| crystal | space group | observed | theory | remark | result |
|---|---|---|---|---|---|
| tetragonal terbium zirconium antimonide TbZrSb | I4/mmm | - | HSE06 | 4f levels left out | calculated bandgap 0.00 eV |
| Ba6AgInN2 | P-6m2 | - | r2SCAN | - | mass density 5.04 g/cm³; cohesive energy of the solid 3.22 eV per atom; N(EF) 0.657 per eV per atom |
| cubic Ti-Pt-Al compound TiPt2Al3 | Pn-3m | - | r2SCAN | - | mass density 8.14 g/cm³; energy relative to competing phases 135 meV/atom; cohesive energy of the solid 5.33 eV per atom; N(EF) 0.90 per eV per atom |
| trigonal Hf2NF2 | P-3m1 | - | r²SCAN+rVV10 | - | formation enthalpy -2.55 eV per atom |
| monoclinic PbGeBr2Cl2 | P21/m | - | rev-vdW-DF2 | - | average volume per atom 28.7 A^3/atom |
| tetragonal rubidium sodium selenide RbNaSe | P4/nmm | - | r²SCAN+rVV10 | - | formation enthalpy -1.31 eV per atom |
| orthorhombic gallium tin bromide GaSn2Br5 | Pbcn | - | r²SCAN+rVV10 with independent particles and HSE06's gap, where absorption reaches 1 per μm | by direct transitions alone, 0.27 eV above the indirect gap | threshold energy hν for an absorption coefficient of 1 per micron 3.20 eV |
| rhombohedral Ca6Ge2Se3S5 | R3m | - | an optimally tuned hybrid (PBE-based, with a spin-orbit correction) | - | calculated band gap indirectness (E_dir − Eg) from the optimally tuned hybrid 0.00 eV |
| orthorhombic rubidium iodide RbI3 | Cmcm | RbI3 (orthorhombic, Pnma): formation enthalpy -345 kJ/mol | rev-vdW-DF2 | - | formation enthalpy -0.74 eV per atom |
| Ag2PbZnS4 | I-4 | - | r²SCAN+rVV10 | - | formation enthalpy -0.35 eV per atom |
| orthorhombic YBCl | Cmcm | - | r²SCAN+rVV10 | - | minimum plasma energy over polarizations 0.16 eV; fraction of incident solar radiation absorbed by a flat surface 59 %; plasmonic quality factor −ε1/ε2 at 633 nm 0.00; 633 nm reflectivity 22 %; luminous transmittance in daylight (10 nm film) 71 %; reflectance difference between polarizations at 633 nm 10 points |
| hexagonal sodium lead arsenide NaPbAs | P63mc | - | r²SCAN, averaged at 300 K | - | average hole effective mass 0.44 m_0 |